Simulation summary

r2SCAN predicts that the As_Si substitutional defect at the (011) twin boundary in MnP-type NiSi (most stable site, one solute atom per 0.66 nm²) has a shortest As-Ni distance from the solute of 2.27 Å, a shortest As-Si distance from the solute of 2.70 Å, a Bader charge of the As solute of -0.15 e and a Voronoi volume of the As solute of 13.0 Å³.